With transition-state theory on r2SCAN+rVV10 (no better than guessing on published processes), we obtain for the initial uptake of tricarbonyl(trimethylenemethane)ruthenium after the inhibitor aniline (100 Pa; a full layer wherever it stays) on bare Ru(0001) surface relative to the β-Si3N4(0001) surface with OH and NH densities of 6.0 and 6.0 nm⁻² (under 10 Pa of precursor) (remark: this method missed its lab check on sticking probabilities; first steps on ideal surfaces, not a film's selectivity; the limits are for a further step that takes 1 s or no time; the slab has a lower form; this approach missed its lab check on selectivity; uptake on Ru(0001) may be too high; uptake on hydroxylated Si3N4 may be too low) a lower end of the estimated range of log10 of the Ru(0001) versus hydroxylated Si3N4 uptake-rate ratio at 350 °C of 11.5 and an upper end of the estimated range of log10 of the Ru(0001) versus hydroxylated Si3N4 uptake-rate ratio at 350 °C of 13.9.